Calculated properties

PBEsol predicts that the point defect V(O)^{0} (site 5 of 5) in lutetium pyrosilicate (P21/m) (44-atom cell, μi = μi(pure element)) has a ΔEf of 5.83 eV. MACE-MPA-0 (machine-learned potential) predicts that the point defect V(Pd)^{0} in Rb2PdSSe (Imm2) (35-atom cell, μi = μi(pure element)) has a ΔEf of 1.83 eV. HSE06 predicts that the point defect Cu(Sn)^{0} in a sheet of Cu2SnBr6 (36-atom cell, μi = μi(pure element)) (remark: doubtful: it includes the strain energy of another functional's geometry) has a ΔEf of 3.34 eV. mBEEF gives the point defect V(Au)^{0} (12-fold site) in Mg8Au3Bi2 (Cmmm) (26-atom cell, μi = μi(pure element)) (remark: doubtful: it includes the strain energy of another functional's geometry) a ΔEf of 1.28 eV. HSE06 predicts that the point defect V(Ge)^{0} (site 3 of 10) in SnGe5 (P3m1) (48-atom supercell, Sn-rich conditions) (remark: doubtful: it includes the strain energy of another functional's geometry) has a ΔEf of 1.65 eV. vdW-DF-cx predicts that the point defect Ni(Ag)^{0} in NiAgS4 (P2/c) (24-atom cell, μi = μi(pure element)) (remark: doubtful: it includes the strain energy of another functional's geometry) has a ΔEf of -0.01 eV. PBEsol gives the point defect V(As)^{0} (site 1 of 2) in ordered InAs0.8Sb0.2 (Cm) (30-atom cell, μi = μi(pure element)) a ΔEf of 2.33 eV. r2SCAN+D3(BJ)-ATM predicts that the point defect V(S)^{0} (next to 4 Sc) in Sc5CuS8 (F-43m) (28-atom cell, μi = μi(pure element)) has a ΔEf of 4.93 eV. PET-MAD-S 1.6 (machine-learned potential) gives the point defect Au(Pd)^{0} (site 2 of 2) in Pd3Au (I4/mmm) (32-atom supercell, Au-rich conditions) a ΔEf of -0.15 eV. PBEsol gives the point defect V(As)^{0} (site 5 of 5) in Ga4Al2PAs5 (Pm) (24-atom cell, μi = μi(pure element)) a ΔEf of 3.57 eV. r2SCAN+SOC gives a neutral Zr vacancy (next to 1 Y, 4 Zn and 8 Zr) in YZr2Zn (P4mm) (32-atom cell, from the pure elements) (remark: doubtful: it includes the strain energy of another functional's geometry) a ΔEf of 1.98 eV. SevenNet-0 (machine-learned potential) predicts that the point defect V(N)^{0} in Mg2Sc6N (Fm-3m) (36-atom cell, μi = μi(pure element)) has a ΔEf of 4.01 eV.